The reaction [C2H5O]* + Ru(tmm)(CO)3 → [C2H5O]Ru(tmm)(CO)2* + CO (Ru(tmm)(CO)3 = tricarbonyl(trimethylenemethane)ruthenium) at a full inhibitor layer of ethanol (bound by EtOH + OH* → C2H5O* + H2O; 4.7 per nm²) on amorphous Ta2O5 with 4.7 OH per nm² (1.27 nm² cell, gas at 10 Pa) was studied in transition-state theory on rev-vdW-DF2//r2SCAN+rVV10 (remark: not checked against measurements; from a constrained structure, not a true saddle; one patch of a glass that a learned potential made; the slab has a lower form; the true top may be higher; with estimated vibrations), where its log10(r$_{net}$ / s⁻¹) per site at 150 °C, competing reactions neglected equals -22.8, its log10(r$_{net}$ / s⁻¹) per site at 250 °C, competing reactions neglected equals -18.6 and its log10(r$_{net}$ / s⁻¹) per site at 350 °C, competing reactions neglected equals -15.7.

An O atom (bonded to 4 In at 2.10 to 2.27 Å) in a-In–Ga–Zn–O with cation ratio In:Ga:Zn = 4:1:1 (defect-free, quenched sample 3) was studied in HSE06 on r2SCAN geometries (remark: such values missed their lab check; a learned potential made the glass), where its ¹⁷O C_Q equals 1.60 MHz.

Within RPBE//PBE0-D3(BJ), the gas-phase reaction Mo(PhEt)2 → Mo(cyclo[C(CH2)CHCHCHCHCH])(PhEt) + CH3 (PhEt: ethylbenzene) (remark: not checked against measurements) is found to have a Δ$_{r}$H(298 K) of 267.8 kJ/mol.

The point defect $\mathrm{Pt_{Ga}}$ in monoclinic Ga$_{2}$O$_{3}$ (octahedral Ga site, charge +1, no free-carrier scattering, 1e20 defects/cm³) was studied in HSE06 (partly with r2SCAN force constants) + T-matrix and Boltzmann transport (remark: the same calculation in r2SCAN missed its lab check on dopants that give free carriers; the defect's scattering is probably a little low), where its average phonon-defect scattering rate at 1.5 THz equals 1.8 ns⁻¹, its average phonon-defect scattering rate at 2 THz equals 6.3 ns⁻¹, its average phonon-defect scattering rate at 3 THz equals 22 ns⁻¹, its average phonon-defect scattering rate at 4 THz equals 40 ns⁻¹ and its average phonon-defect scattering rate at 6 THz equals 40 ns⁻¹.

Within scalar-relativistic MP2, an isolated pair of neutral O and Cr atoms (lowest electronic state found, relative to the separate atoms) (remark: not checked against measurements) is found to have an interaction energy ΔE$_{int}$ at 0.4 Å of 815.6 eV, an interaction energy ΔE$_{int}$ at 0.45 Å of 590.7 eV, an interaction energy ΔE$_{int}$ at 0.5 Å of 425.4 eV, an interaction energy ΔE$_{int}$ at 0.6 Å of 218.5 eV, an interaction energy ΔE$_{int}$ at 0.7 Å of 115.5 eV and an interaction energy ΔE$_{int}$ at 0.8 Å of 62.72 eV.

Within r²SCAN, Nb on C's site in 3C-SiC [F-43m] (charge +3, Nb relaxed off the site, like an interstitial beside a vacancy) is found to have an on-site IFC of Nb (softest axis) of 24.8 eV/Å², an on-site force constant of Nb along the intermediate principal axis of 37.5 eV/Å² and a Nb self-force constant along the stiffest principal axis of 37.5 eV/Å².

Within HSE06, a vacancy of As next to interstitial H in zinc-blende GaAs [F-43m] (charge -1, spin 1/2, about C1 symmetry, nucleus: As with 4 Ga at 2.44 to 2.48 Å, 2.48 Å from the atom with the most spin) (remark: this charge is never the stable one) is found to have an eQV_zz/h at the ⁷⁵As nucleus of 20.1 MHz, a η$_{EFG}$ of 0.88, a net unpaired spin inside the atomic Voronoi polyhedron of 0.058 electrons, a local s-channel spin population (PAW-sphere projection) of 0.006 electrons, a net p-electron spin within the atom's projector augmented-wave sphere of 0.022 electrons and a d-orbital spin population in the atom's PAW sphere of 0.002 electrons.

Within rev-vdW-DF2, NiCl2 adsorbed on Ni/Si-terminated NiSi(111) (remark: this method missed its lab check on binding energies) is found to have an adsorption free energy in the harmonic approximation at 200 °C and 10 Pa of -2.84 eV, an adsorption free energy in the harmonic approximation at 300 °C and 10 Pa of -2.57 eV and an adsorption free energy in the harmonic approximation at 400 °C and 10 Pa of -2.31 eV.